DFT results

formula	case	functional	remark	core-level C 1s binding-energy shift (relative to C bonded to 2 H, O and C in gaseous glycol) [eV]
(101)-oriented α-cristobalite SiO2 with a single-silanol surface concentration of 4.9 × 10¹⁴ cm⁻²	C atom (in C8H21HfN2O2; bonded to 2 H, O and C; one of 2 alike) of the adsorbed product of the step O-Hf(NEtMe)3* + glycol → O-Hf(NEtMe)2(OCH2CH2OH)* + HNEtMe (earlier: Hf(NEtMe)4 binds at O-H and loses NEtMe as HNEtMe), at a coverage of 0.61/nm²	PBEsol ΔSCF on r2SCAN+rVV10 geometries	not checked against measurements; the product may have lower forms	0.03